| Crystal | Symmetry | Functional | Average interband contribution to Im(ε) in the 800–2500 nm range |
|---|---|---|---|
| HfPt<sub>3</sub>Al | C2/m | DFT-r2SCAN | 32 |
| Sc<sub>6</sub>FeAs<sub>2</sub> | P-62m | DFT-r2SCAN | 29 |
| Cr<sub>3</sub>GeN | P-42<sub>1</sub>m | DFT-r2SCAN | 33 |
| MnCoGa2 | I4/mmm | DFT-r2SCAN | 32 |
| ordered YGa<sub>1.5</sub>Al<sub>0.5</sub> | Fmmm | DFT-r2SCAN | 12 |
| Sc4PS4 | I4/m | DFT-r2SCAN | 2.2 |
| Co<sub>2</sub>Ir | Cmcm | DFT-r2SCAN | 45 |
| Ba<sub>2</sub>Au<sub>7</sub>As | P-4m2 | DFT-r2SCAN | 35 |